Simulation summary

formula; space group; case; method; remark; defect formation energy [eV]
Pd₅Al₆; C2/m; neutral Pd vacancy (site 1 of 3), 33-atom host supercell, Al-rich regime; MS0; doubtful: it includes the strain energy of another functional's geometry; 0.50
Te2Se; -; neutral Te vacancy (3-fold site) in a sheet, 48-atom cell, Se-rich; r2SCAN; -; 0.63
full-Heusler TiMn₂Al; -; neutral Ti vacancy, supercell size: 32 atoms, reference: pure elements; N12; doubtful: it includes the strain energy of another functional's geometry; 3.60
SrGeF6; R-3; neutral Ge vacancy, 32-atom cell, from the pure elements; PBEsol; -; 14.36
PtNi5Se8; I-4m2; neutral Se interstitial, 28-atom cell, from the pure elements; PBEsol; -; 2.32
TiFe₄Zn; F4̄3m; neutral Fe on the Zn site, supercell size: 24 atoms, reference: pure elements; PBEsol; doubtful; 0.30
V₂NiAu; P4/mmm; neutral vanadium on the Au site, supercell size: 32 atoms, reference: pure elements; vdW-DF-C09; doubtful: it includes the strain energy of another functional's geometry; 0.36
La₂RhSi₃; P6/mmm; neutral N interstitial, supercell size: 24 atoms, reference: pure elements; PBEsol; -; -0.26
La2PdCu3Ge4; P-4m2; neutral Ge-on-Cu antisite (5-fold site), 30-atom cell, from the pure elements; PET-OMat-S (machine-learned potential); -; 0.44
SnGe₈Si₃; Cm; neutral Ge on the Si site (next to 3 Ge and 1 Si), supercell size: 24 atoms, reference: pure elements; r2SCAN; -; -0.02
Ti₅Nb₅Mo₂; C2/m; neutral Ti on the Nb site (next to 4 Nb and 10 Ti), supercell size: 36 atoms, reference: pure elements; rev-vdW-DF2; doubtful: it includes the strain energy of another functional's geometry; 0.11
CaLaInSn; F4̄3m; neutral Sn self-interstitial, supercell size: 32 atoms, reference: pure elements; HSE06; doubtful: it includes the strain energy of another functional's geometry; 0.89
CsK₃Cu₂P₂; Pm; neutral K vacancy (next to 2 Cs, 4 Cu, 5 K and 4 P), supercell size: 32 atoms, reference: pure elements; MACE-MPA-0 (machine-learned potential); -; 0.06
Ca₂SbAt; R3̄m; neutral He interstitial, supercell size: 28 atoms, reference: pure elements; mBEEF; doubtful: it includes the strain energy of another functional's geometry; 0.55
BaSr2CrF8; P-1; neutral Cu interstitial, 36-atom cell, from the pure elements; r2SCAN; -; 2.95
Co₆ZrSi₄; P6̄m2; neutral Si vacancy (6-fold site), supercell size: 33 atoms, reference: pure elements; BLYP; doubtful: it includes the strain energy of another functional's geometry; 2.18
SnGe₄SiN₈; F4̄3m; neutral Si on the Ge site, supercell size: 28 atoms, reference: pure elements; WC; doubtful: it includes the strain energy of another functional's geometry; -2.65
Co₃Sn₄; R3̄m; neutral Sn vacancy (6-fold site), 28-atom host supercell, Sn-rich regime; vdW-DF-cx; doubtful: it includes the strain energy of another functional's geometry; 3.92
Ba₇Sb₄O; C2/m; neutral Sb vacancy (7-fold site), supercell size: 36 atoms, reference: pure elements; r2SCAN; -; 3.59
ScNiF₅; C2/c; neutral He interstitial, supercell size: 28 atoms, reference: pure elements; r2SCAN; not the ground state; 0.40
CoPS; Pmn2₁; neutral S on the P site, supercell size: 24 atoms, reference: pure elements; MACE-MPA-0 (machine-learned potential); -; 0.71
WMo₂SnS₈; P3m1; neutral S vacancy (site 1 of 8), supercell size: 36 atoms, reference: pure elements; rVV10; doubtful: the cells may differ in a second way, such as a distortion that only some of them made, so their differences needn't come from the stated change; -1.19
ThZrTiO6; Cm; neutral Th vacancy, 36-atom cell, from the pure elements; MACE-MPA-0+D3(BJ) (machine-learned potential); -; 17.44
MgCdZn₅O₇; R3m; neutral Cu interstitial, supercell size: 42 atoms, reference: pure elements; r2SCAN; -; 2.40
Ba2MgF6; P-3m1; neutral O interstitial, 27-atom cell, from the pure elements; PBEsol; -; 3.20
EuHg; Pm3̄m; neutral Hg on the Eu site, 32-atom host supercell, Hg-rich regime; r2SCAN; -; -0.29
ZrGaAl₂; I4/mmm; neutral Al on the Zr site, supercell size: 36 atoms, reference: pure elements; HSE06; doubtful: it includes the strain energy of another functional's geometry; 3.15
BaOsTeO₆; P312; neutral Li interstitial, supercell size: 27 atoms, reference: pure elements; SevenNet-0 (machine-learned potential); -; -1.78
InGa₄NAs₄; R3m; neutral Ga vacancy (site 1 of 4), supercell size: 40 atoms, reference: pure elements; r2SCAN+D4; doubtful: it includes the strain energy of another functional's geometry; 3.46
MoN; Pm-3m; neutral B interstitial, 24-atom cell, Mo-rich; PBEsol; -; -0.15
Sc₈As₃Te₄S; R3̄m; neutral As vacancy, supercell size: 32 atoms, reference: pure elements; HSE06; doubtful: it includes the strain energy of another functional's geometry; 4.31
MoCr2; P63/mmc; neutral Cr-on-Mo antisite, 36-atom cell, Cr-rich; PBEsol; -; 0.92